zircon-type hafnium(IV) silicate, -0.5% axial strain in the [001] direction / HSE06+BSE / energy of the lowest optically active exciton: 6.599 eV / refractive index at 589 nm including excitonic effects: 2.016
boron nitride (Fmm2, #42), shear strain of +1.5% between the [100] and [010] directions / HSE06+BSE / energy of the lowest optically active exciton: 5.055 eV / refractive index at 589 nm including excitonic effects: 2.203 [experiment: unstrained BN (cubic, F-43m): refractive index = 2.12]
C7H5P (Pc, #7), +1% [010] uniaxial strain, lateral dimensions fixed / HSE06+BSE / energy of the lowest optically active exciton: 2.806 eV